a normal As–As bond plus one extra F atom near the interface of Al2O3 with As-terminated GaAs(001) (1.0 Å into the GaAs from its upper (001) interface with Al2O3, arsenic-terminated (interface 1)) was studied in r²SCAN (remark: one site in one model; shallow levels aren't counted; the passivant doesn't stay bonded at the defect; the defect moves or rebonds away from this site; includes a wider rearrangement of the stack), where its stable charge state across the GaAs band gap equals -1 e.